orthorhombic CaO3 in Aea2 by DFT (r2SCAN) → pressure derivative of the band gap -3.9 meV/GPa, calculated dE_g/d ln V 0.31 eV, calculated rate of change of the minimum vertical gap with the natural logarithm of volume 0.31 eV, bulk modulus 79.2 GPa
BaAgIn2 in Cmcm by DFT (r2SCAN) → elastic tensor component C44 10.8 GPa, elastic tensor component C55 31.1 GPa, elastic tensor component C66 9.8 GPa
ZrCoNi2 in P4/mmm by DFT (r2SCAN) → ρλ figure of merit along the worst transport axis 22.0 ×10⁻¹⁶ Ω m², current spin polarisation P -11 %
orthorhombic La2Cu5Au5 in Pmmm by DFT (r2SCAN) → DOS at the Fermi level 0.48 per eV per atom
YPt6Zn in P4/mmm by DFT (r2SCAN) → DOS at the Fermi level 0.79 per eV per atom
orthorhombic SrLaCu4 in Pmmm by DFT (r2SCAN) → avg. Bader charge (Sr) 1.32 e, avg. Bader charge (La) 1.45 e, avg. Bader charge (Cu) -0.69 e
triclinic La2B4O9 in P-1 by DFT (r2SCAN) → average QTAIM atomic volume of La 17.6 Å^3, average QTAIM atomic volume of B 1.2 Å^3, average QTAIM atomic volume of O 12.8 Å^3
RbLiSb2Cl8 in P-1 by r2SCAN+rVV10 → E_above_hull 69 meV per atom, cohesive energy 2.97 eV atom⁻¹, crystallographic density Dx 2.96 g cm⁻³, formation energy per atom including spin-orbit coupling -1.419 eV atom⁻¹
C13H9ClO4 in P21 by r2SCAN+rVV10 shifted to the HSE06 gap → lowest photon energy with direct absorption coefficient α_dir ≥ 1 μm⁻¹ 2.91 eV, calculated onset energy in excess of the band gap Eg 0.08 eV, lowest photon energy with direct absorption coefficient α_dir ≥ 10 μm⁻¹ 3.15 eV, direct absorption coefficient at 589 nm 0.00 per μm, ideal solar conversion efficiency of a 0.5 micron thick PV cell without phonon-assisted absorption 5.5 %
monoclinic K2NpCl6 in C2/m by r2SCAN+rVV10 → effective density of states in the valence band at 300 K 6.7e+20 per cm³, separation of the two highest valence bands in the VBM spin channel 0.00 eV, energy separation between the spin-up and spin-down valence-band maxima 1.27 eV
CrPt8Ga2 in C2/m by DFT (r2SCAN) → ρλ figure of merit along the worst transport axis 28.3 ×10⁻¹⁶ Ω m²
triclinic C12H14N2O3 in P-1 by r2SCAN+rVV10 → elastic tensor component C24 -0.7 GPa, elastic tensor component C25 3.5 GPa, elastic tensor component C26 1.4 GPa, elastic tensor component C34 -0.2 GPa, elastic tensor component C35 1.4 GPa, elastic tensor component C36 -1.3 GPa
monoclinic ZrTiMoO6 in Pc by r2SCAN+U → E_form -3.00 eV atom⁻¹
Sr4RhGa3 in Pmm2 by DFT (r2SCAN) → Rh 4d orbital occupancy per atom 8.8, EF-referenced center of mass of the occupied Rh 4d partial DOS -1.91 eV, Ga 4s orbital occupancy per atom 1.4, EF-referenced center of mass of the occupied Ga 4s partial DOS -6.02 eV, Ga 4p orbital occupancy per atom 2.8, EF-referenced center of mass of the occupied Ga 4p partial DOS -1.57 eV
tetragonal La2Co3ZnGe4 in P-4m2 by DFT (r2SCAN) → plasma frequency ωp 2.69 eV, r.m.s. Fermi speed 2.83 ×10⁵ m/s, interconnect figure of merit ρλ 20.9 ×10⁻¹⁶ Ω m², lowest Drude plasma frequency 1.76 eV, maximum plasma frequency 3.05 eV, ρλ product along the best axis 16.9 ×10⁻¹⁶ Ω m²
monoclinic Ca2YIrO6 in P21/c, recoil-free γ-ray resonance absorption by iridium-193 by DFT (r2SCAN) → isomeric shift of iridium referred to Ir metal -0.11 mm/s